[HSE06 on r²SCAN geometries] amorphous InGaZnO4 of low density (5.53 g/cm³), O atom (of a hydroxyl; neighbours Zn at 1.97 Å (which has 4 O), Ga at 2.21 Å (5 O), In at 2.25 Å (6 O); H at 0.968 Å; 0.97 Å from the defect) at interstitial H (charge +1; as a hydroxyl; nearest metals Zn at 2.5 Å, Ga at 2.7 Å, In at 2.8 Å, Zn at 2.9 Å and Zn at 3.0 Å) (remark: such values missed their lab check; a learned potential made the glass): ¹⁷O quadrupole coupling constant (C_Q) = -6.70 MHz, electric-field-gradient (EFG) asymmetry η = 0.29
[PBE0-D3(BJ)//ωB97X-D3(BJ)] gas-phase bond fission of LaOCl yielding LaCl + O (remark: not checked against measurements; a ground state's spin is unsure): 0 K bond dissociation energy = 7.47 eV
[RPBE] Σ3 (11-1)/(-1-15)[1-10] asymmetric tilt grain boundary in fcc Cu (remark: not checked against measurements; a lower structure may exist): separation energy = 1.90 J m⁻²
[rev-vdW-DF2] the reaction CH2NH2* → CH2* + NH2* on Mo(110) (remark: this method missed its lab check): activation energy from the adsorbed reactant = 0.81 eV
[transition-state theory on r²SCAN+rVV10] hydroxylated α-cristobalite SiO2(101) with 4.9 single silanols per nm², reaction O-Mo(NtBu)2(NMe2)* → O-MoH(NtBu)2* + MeN=CH2 (β-hydride elimination; following O-H* + Mo(NtBu)2(NMe2)2 → O-Mo(NtBu)2(NMe2)* + HNMe2; the grafted Mo is bonded to one O of the surface), A = 1.63 nm² per surface cell (remark: not checked against measurements; the products lie above the transition state): log k (base 10, s⁻¹), 100 °C = -15.8, log k (base 10, s⁻¹), 200 °C = -9.8, log k (base 10, s⁻¹), 300 °C = -5.9, log k (base 10, s⁻¹), 400 °C = -3.1
[scalar-relativistic r²SCAN] free pair of neutral chromium and yttrium atoms, μ < 0 if Y is δ−, lowest-energy electronic solution found: net electric dipole at a pair distance of 2 Å = 2.26 D, net electric dipole at a pair distance of 2.2 Å = 1.93 D
[hybrid DFT (HSE06)] monoclinic HfO2, C_O, O site, CN = 3 (Hf), d_avg = 2.08 Å, M = 1 μB (q = +3), 0 μB (q = +2) (remark: it has rearranged away from the named sites; one charge is never the lowest (negative U); the spin is unsure; such values missed their lab check): photoluminescence linewidth at 0 K for recombination of a conduction-band electron with the defect in charge state +3 = 0.53 eV
[HSE06-D3(BJ)//r²SCAN+rVV10] AlN(0001) with 3/4 ML NH2 and 1/4 ML NH3 on the top-layer Al atoms, reaction Mo(cht)(CO)3 → Mo(cht)(CO)2* + CO (Mo(cht)(CO)3 = tricarbonyl(cycloheptatriene)molybdenum), A = 1.00 nm² per cell (remark: r2SCAN+rVV10 missed its lab check on barriers; the polar slab has an unscreened field): energy barrier with respect to the adsorbed state = 1.76 eV, ETS − E(separated reactants) = 1.01 eV
[harmonic transition-state theory on optB88-vdW//rev-vdW-DF2] CH3C(O)CHC(CH2)O(ads) → CH3CCHC(CH2)O(ads) + O(ads) on Si-terminated NiSi2(111) (remark: the same calculation in rev-vdW-DF2 missed its lab check on barriers): log10(kf/s⁻¹) at 200 °C = 2.3, log10(kf/s⁻¹) at 300 °C = 3.9, log10(kf/s⁻¹) at 400 °C = 5.1, log₁₀(k_−1/s⁻¹), reverse step, per site with θ = 1 for each reacting adsorbate, T = 300 °C = 3.8
[ωB97M-V/SMD//B3LYP-D4] second transition state in the aqueous cleavage of the Si-N bond of SiF2-NH in the ring SiF2NH(SiH2NH)2 (a cluster model of silicon nitride) by F⁻, 3 further explicit waters, etchant at 1 mol/L, associative path; at this point: 2 H transfers: Si(central)–N(leaving) Wiberg index = 0.54, intrinsic atomic orbital partial charge on the central silicon atom = 1.87 e, IAO atomic charge on the departing N atom = -1.11 e
[rev-vdW-DF2] CH2N–TiSi2(131) adsorption system (Strukturbericht C54 substrate, Si/Ti termination, Miller indices in the a < b < c setting): sum of net atomic Bader charges over the adsorbate = -1.50 e, ΔΦ (after minus before adsorption) at one adsorbate per 1.11 nm² = -0.01 eV, upper end of the adsorbate's harmonic vibrational spectrum = 3046 cm-1
[r²SCAN+rVV10] BSG oxide with a 4:15 B-to-Si atomic ratio (simulation cell Si30B8O72), reaction B-O + NH3 → B-NH2 + H-O of one molecule with one B-O bond, at one 1.37 Å bond picked for a low product, with the attacked B bonded to 3 O, and the leaving O to 2 B at an angle of 130° to the bond, at the transition state (remark: the glass is a bond-switching model): Bader charge on the attacked B atom = 2.39 e, atoms-in-molecules (AIM) net charge of the leaving oxygen = -1.53 e, atoms-in-molecules (AIM) net charge of the molecule's nitrogen = -1.50 e, Bader charge on the transferred H atom = 0.59 e
[ωB97M-V/SMD//B3LYP-D4] water attack on cluster-modeled SiO2 (SiF3-OSi(OH)2F) with Si-O bond rupture in aqueous solution, 3 additional explicit water molecules, pure water, associative mechanism (remark: this method missed its lab check): free energy of the pre-reaction complex with respect to the isolated reactants at 25 °C = 8.3 kJ mol⁻¹, G_rel of the 1st TS (forming Si–O bond, 25 °C, zero at separated reactants) = 15.4 kJ mol⁻¹, relative Gibbs energy of intermediate 1 (adduct, 25 °C, separated reactants = 0) = -2.2 kJ mol⁻¹, TS2 free energy referenced to the free reactants (H-transfer step, T = 25 °C) = 3.2 kJ mol⁻¹, second-intermediate free energy referenced to the free reactants (adduct, 25 °C) = 2.0 kJ mol⁻¹, ΔG(separated reactants → adduct IM3) at 25 °C = 20.0 kJ mol⁻¹
[PBEsol on HSE06 geometries] beta-Si3N4, Ge_Si-Vac_N associate, charge 0, spin 1/2, on the N site with 3 Si at a mean 1.73 Å, about Cs symmetry, nucleus: N with 3 Si at 1.71 to 1.72 Å, 4.69 Å from the atom with the most spin: a_iso(¹⁴N) = 21.5 MHz, ¹⁴N dipolar HFCC A_dip (A∥ = A_iso + 2A_dip) = 4.08 MHz, ¹⁴N nuclear quadrupole coupling constant = -1.91 MHz, spin density integrated over the atom's Voronoi cell = 0.082 electrons
[ωB97M-V//ωB97X-D3(BJ)] gas-phase proton-transfer reaction TaF5 + CH3OH → Ta(CH3O)F4 + HF (remark: this method missed its lab check on transition metals' reaction enthalpies): enthalpy of reaction at 298 K = 7.7 kJ mol⁻¹, reaction Gibbs energy ΔrG at 100 °C and 1 bar = 9.7 kJ mol⁻¹, reaction Gibbs energy ΔrG at 200 °C and 1 bar = 10.7 kJ mol⁻¹, reaction Gibbs energy ΔrG at 300 °C and 1 bar = 11.5 kJ mol⁻¹, reaction Gibbs energy ΔrG at 400 °C and 1 bar = 12.3 kJ mol⁻¹
[HSE06 on r²SCAN geometries] amorphous In-Ga-Zn-O (In:Ga:Zn = 3:1:1), In atom (bonded to 6 O; to 5 O without the defect; 2.62 Å from the defect) at interstitial H (charge -1; as a hydroxyl; nearest metals In at 2.6 Å, In at 2.6 Å, In at 3.2 Å, Ga at 3.3 Å and Zn at 3.7 Å) (remark: such values missed their lab check, which had only other elements; a learned potential made the glass; metals trap two of the electrons, and in HSE06 such forms are almost never as stable as charge +1): C_Q(¹¹⁵In) = -285 MHz
[PBEsol on HSE06 geometries] monoclinic Ga2O3, N_O, charge 0, spin 1/2, on the O site with 3 Ga at a mean 1.87 Å, about Cs symmetry, nucleus: Ga with 5 O at 1.95 to 2.11 Å and 1 N at 1.96 Å, 1.96 Å from the atom with the most spin: ⁶⁹Ga quadrupolar coupling constant CQ = -23.3 MHz, spin density integrated over the atom's Voronoi cell = -0.003 electrons
[hybrid DFT (HSE06)] 4H-SiC, B_Si-C_i associate, 4H polytype, charge 0, spin 1/2, on the hexagonal site of Si, about Cs symmetry, nucleus: C with 1 C at 1.52 Å and 3 Si at 1.86 to 1.99 Å, 1.52 Å from the atom with the most spin: isotropic HFCC for ¹³C = -21.3 MHz, dipolar part of the ¹³C hyperfine interaction, (A∥ − A_iso)/2 = 2.69 MHz, spin density integrated over the atom's Voronoi cell = 0.025 electrons, s-projected spin magnetization within the atom's PAW sphere = -0.003 electrons, site-projected net spin of p character (PAW sphere) = -0.005 electrons
[r²SCAN with HSE06 band edges + a polaron self-interaction correction] HfSiO4 (I41/amd), Ga on Si's site (remark: a charge may not be stable; the host's gap may be too narrow; this method missed its lab check): transition level ε(0/−) measured from the VBM = 1.20 eV, transition level ε(0/−) measured down from the CBM = 6.05 eV
[HSE06 on r²SCAN geometries] amorphous In-Ga-Zn-O (In:Ga:Zn = 10:1:1), O atom (bonded to 2 In, 1 Ga and 1 Zn at 1.83 to 2.33 Å), defect-free quenched configuration #2 (remark: such values missed their lab check; a learned potential made the glass): ¹⁷O quadrupole coupling constant (C_Q) = 3.61 MHz
[scalar-relativistic MP2] free pair of neutral strontium and tantalum atoms, state: lowest found, energy reference: free atoms (remark: not checked against measurements; lacks spin-orbit coupling, which matters here): interaction energy at a separation of 1.8 Å = 7.271 eV, interaction energy at a separation of 2 Å = 2.992 eV, interaction energy at a separation of 2.6 Å = 0.013 eV
[PBE0-D3(BJ)//ωB97X-D3(BJ)] gas-phase dissociative ionization e⁻ + GeEtCl → GeEt + Cl⁺ + 2 e⁻ (remark: not checked against measurements): thermodynamic energy threshold E_thr at 0 K = 17.13 eV
[HSE06 on r²SCAN+rVV10 geometries] wurtzite Al0.75Sc0.25N with La on 16.7% of the cation sites, (0001) film at 0% biaxial strain, one quasi-random Al28Sc12La8N48 cell, lowest unconstrained path found for polarization reversal in 48 formula units (remark: not checked against measurements): ΔEsw (switching barrier) = 22.7 meV per formula unit
[r²SCAN+rVV10] pristine W(110), reaction [C5H7O2]* + Mo(C6H6)2 → [C5H7O2]Mo(C6H6)* + C6H6 at a full inhibitor layer of acetylacetone (enol) (bound by Hacac → C5H7O2* + ½ H2; 2.7 per nm²), A = 1.48 nm² per cell (remark: not checked against measurements; a structure isn't fully relaxed; from a constrained structure, not a true saddle): ETS − E(separated reactants) = 1.60 eV